Calculated properties

[r2SCAN+U+rVV10] pyrophanite (manganese(II) titanate) (space group No. 148), (10-17) face: surface energy = 1.17 J/m2
[r2SCAN] orthorhombic Zn2BaO3 (space group No. 63), (101) face: surface energy = 0.89 J/m2
[r2SCAN] perovskite holmium scandium oxide, (021) face: surface energy = 1.65 J/m2
[r2SCAN] D019 GaTi3, (10-10) face: surface energy = 2.06 J/m2
[r2SCAN] Mg3AuGa3 (space group C2/m), (11-1) surface: surface energy = 0.79 J/m2
[r2SCAN] YMgZn (space group P-62m), (10-11) surface: surface energy = 1.24 J/m2
[r2SCAN] Na2U2O7 (space group C2/m), (22-1) surface: surface energy = 0.55 J/m2
[r2SCAN] rhombohedral ZnSnB2O6 (space group No. 148), (0001) face: surface energy = 0.93 J/m2
[r2SCAN+rVV10] rhombohedral Sb3S2 (space group No. 166), (01-12) face (remark: perhaps lowered by a distortion): surface energy = 0.24 J/m2
[PBEsol] cubic Au16CrY15 (space group No. 225), (111) face: surface energy = 1.17 J/m2
[r2SCAN+rVV10] monoclinic SnCdAg2SeS3 (space group No. 8), (11-2) face: surface energy = 0.55 J/m2
[r2SCAN] orthorhombic Be3Zr2Si (space group No. 69), (111) face: surface energy = 2.14 J/m2
[PBEsol] cubic Zn3Zr3O (space group No. 227), (110) face: surface energy = 1.78 J/m2
[r2SCAN] monoclinic AlInTe3 (space group No. 9), (021) face: surface energy = 0.38 J/m2
[r2SCAN+rVV10] rhombohedral Sc4Sb3S (space group No. 166), (01-15) face: surface energy = 0.83 J/m2
[r2SCAN+rVV10] tetragonal In2CuSc (space group No. 139), (114) face: surface energy = 1.27 J/m2
[r2SCAN] tetragonal Ag2Mg9Ba (space group No. 141), (310) face: surface energy = 0.80 J/m2
[r2SCAN] B33 AlZr, (100) face: surface energy = 1.88 J/m2
[r2SCAN+rVV10] Mg4Hg11NiS16 (space group Fmm2), (111) surface: surface energy = 0.47 J/m2
[r2SCAN] orthorhombic Pd3MnGe2 (space group No. 62), (111) face: surface energy = 1.20 J/m2
[r2SCAN+rVV10] monoclinic In2MgCu2S5 (space group No. 8), (010) face: surface energy = 0.71 J/m2
[r2SCAN] cubic CdLu2O4 (space group No. 227), (311) face: surface energy = 1.42 J/m2
[r2SCAN] orthorhombic K2N2O5 (space group No. 46), (411) face: surface energy = 0.16 J/m2
[r2SCAN+rVV10] BeSnP2 (space group I-42d), (102) surface: surface energy = 1.18 J/m2